Simulation summary

[GGA-PBEsol] D0a Ni3Ta, +1% axial strain in the [100] direction: density of states within about 0.2 eV of the Fermi energy = 0.614 states/eV per atom, strain energy = 1.121 meV/atom, applied uniaxial stress (σ > 0 for tension) = 3.090 GPa
[r²SCAN] Mn4CaBaAs4 (space group Pm, monoclinic), +2% equibiaxial strain in (001), other strain components zero: density of states within about 0.2 eV of the Fermi energy = 0.407 states/eV per atom, maximum atom-resolved spin moment = 3.881 μB